DFT results

compound & space group & theory & remark & mixing energy relative to Pb8Se3Te5 and Pb8Se3S5 in the P2/m structure [meV/atom] \\
\hline
Pb8Se3Te2S3 & P2/m & DFT (PBEsol) & doubtful: the cell and its end members may not have kept one structure & 33.44 \\